Simulation summary

Crystal, Space group, System, Theory, Remark, Result
NbIrCo, "P6₃/mmc, #194", at a pressure of 4 GPa, r²SCAN, -, electronic DOS in a window of about ±0.2 eV centered on the Fermi energy 0.726 states/eV per atom
Zr3Pd4BiAs3, I222, -, PBEsol, doubtful, low-frequency dielectric constant 22.8
ZrTe, "P6̄m2, #187", uniaxial strain ε = -1.5% along [112̄0], HSE06, -, "E_strained − E_unstrained 1.705 meV atom⁻¹; σ (uniaxial, tension positive) -1.645 GPa"
LaY₂In, "Pmm2, #25", -, PBEsol, -, average volume per atom 29.2 Å³ per atom